DFT results

CsTmMo2O8 (Pccm, no. 49) by DFT-r2SCAN -> crystal density 5.44 g cm⁻³, formation energy ΔEcp relative to the most competing phases -44 meV/atom